compound; space group; theory; result
ScTi2SnC; P4/mmm; r2SCAN meta-GGA; "ħω_p 2.46 eV; r.m.s. Fermi speed 2.50 ×10⁵ m/s; ρλ 22.8 ×10⁻¹⁶ Ω m²; ωp,min 2.20 eV; maximum Drude plasma frequency 2.59 eV; ρλ along the most favorable axis 19.9 ×10⁻¹⁶ Ω m²"
Sr2Au5Ga3; Ibam; r2SCAN meta-GGA; "ħω_p 3.79 eV; r.m.s. Fermi speed 5.67 ×10⁵ m/s; ρλ 21.0 ×10⁻¹⁶ Ω m²; ωp,min 3.55 eV; maximum Drude plasma frequency 4.21 eV; ρλ along the most favorable axis 16.7 ×10⁻¹⁶ Ω m²"
CuIn2; Fm-3m; r2SCAN meta-GGA; "ħω_p 8.61 eV; r.m.s. Fermi speed 13.6 ×10⁵ m/s; ρλ 9.17 ×10⁻¹⁶ Ω m²"
La2Mg6Zn3; P-62m; r2SCAN meta-GGA; "ħω_p 3.53 eV; r.m.s. Fermi speed 4.59 ×10⁵ m/s; ρλ 19.0 ×10⁻¹⁶ Ω m²; ωp,min 2.81 eV; maximum Drude plasma frequency 4.64 eV; ρλ along the most favorable axis 11.7 ×10⁻¹⁶ Ω m²"
LuTe3 (lutetium tritelluride); Cmcm; r2SCAN+rVV10; "ħω_p 6.11 eV; r.m.s. Fermi speed 14.9 ×10⁵ m/s; ρλ 20.2 ×10⁻¹⁶ Ω m²; ωp,min 0.59 eV; maximum Drude plasma frequency 7.67 eV; ρλ along the most favorable axis 13.0 ×10⁻¹⁶ Ω m²"
Sr3Au2Ge4; C2/m; r2SCAN meta-GGA; "ħω_p 2.89 eV; r.m.s. Fermi speed 4.78 ×10⁵ m/s; ρλ 29.7 ×10⁻¹⁶ Ω m²; ωp,min 1.68 eV; maximum Drude plasma frequency 3.91 eV; ρλ along the most favorable axis 17.1 ×10⁻¹⁶ Ω m²"
PaHf2Se6; C2/m; r2SCAN+rVV10; "ħω_p 1.17 eV; r.m.s. Fermi speed 2.10 ×10⁵ m/s; ρλ 82.7 ×10⁻¹⁶ Ω m²; ωp,min 0.78 eV; maximum Drude plasma frequency 1.56 eV; ρλ along the most favorable axis 54.1 ×10⁻¹⁶ Ω m²"
Ca2NiPtO6; P2_1/c; r2SCAN+U; "ħω_p 1.16 eV; r.m.s. Fermi speed 1.21 ×10⁵ m/s; ρλ 49.2 ×10⁻¹⁶ Ω m²; ωp,min 1.00 eV; maximum Drude plasma frequency 1.29 eV; ρλ along the most favorable axis 40.6 ×10⁻¹⁶ Ω m²"